{"formula": "MgZn6In", "sg": "P-6m2", "xc": "DFT (PBEsol)", "remark": "doubtful: the cell is unstable against strain in DFT", "elastic stiffness constant C11 [GPa]": 18.05, "elastic stiffness constant C12 [GPa]": 109.7, "elastic stiffness constant C13 [GPa]": 64.50, "elastic stiffness constant C33 [GPa]": 91.08, "elastic stiffness constant C44 [GPa]": 0.03}
{"formula": "H2Pb2SOI2", "sg": "Cm", "xc": "hybrid DFT (HSE06)", "theoretical energy band gap [eV]": 2.64}
{"formula": "ZnO", "sg": "P42/mmc", "xc": "DFT (r2SCAN)", "lowest q = 0 optical phonon frequency ν_opt (minus sign if imaginary) [cm-1]": -34.20}
{"formula": "Tl2SnPbS3", "sg": "Cm", "xc": "DFT (r2SCAN)", "mean Pb–neighbor distance (5 nearest neighbors) [angstrom]": 2.925, "mean Sn–neighbor distance (5 nearest neighbors) [angstrom]": 2.851}
{"formula": "CaIrCuZn", "sg": "R3m", "xc": "DFT (r2SCAN)", "lowest q = 0 optical phonon frequency ν_opt (minus sign if imaginary) [cm-1]": 84.18}
{"formula": "Li4OBrI", "sg": "I4mm", "xc": "SevenNet-l3i5 (machine-learned potential)", "remark": "doubtful: it relaxed to a cell whose proportions differ from the given one's by over 8%", "VRH shear modulus G [GPa]": 8.79, "E_Hill [GPa]": 20.98, "elastic stiffness constant C11 [GPa]": 60.29, "elastic stiffness constant C12 [GPa]": 16.16, "elastic stiffness constant C13 [GPa]": 6.39, "elastic stiffness constant C33 [GPa]": 3.04}
{"formula": "Rb2AsOF5", "sg": "I4mm", "case": "-1% biaxial strain in the (110) plane", "xc": "DFT (r2SCAN)", "remark": "without LO-TO splitting", "highest phonon wavenumber at q = 0 (without LO–TO splitting) [cm-1]": 876}
{"formula": "4H hexagonal Ag", "case": "ε_[11-20] = -1.2%, uniaxial", "xc": "DFT-LDA", "lowest q = 0 optical phonon frequency ν_opt (minus sign if imaginary) [cm-1]": 55.36}
{"formula": "La3Y3Bi3Te2Se", "sg": "Cm", "xc": "DFT-LDA", "density of states within about 0.4 eV of the Fermi energy [states/eV per atom]": 0.505}
{"formula": "TaWCr2", "sg": "Fm-3m", "xc": "SOGGA", "remark": "without LO-TO splitting", "highest phonon wavenumber at q = 0 (without LO–TO splitting) [cm-1]": 293}
{"formula": "HfTaNb2Ge2", "sg": "I4mm", "xc": "DFT (r2SCAN)", "E_f [eV/atom]": -0.52}
{"formula": "Nb5Fe", "sg": "P4/mmm", "case": "+1.6% biaxial strain in (001), no Poisson relaxation", "xc": "HISS", "total magnetic moment per atom [μ_B/atom]": 0.02}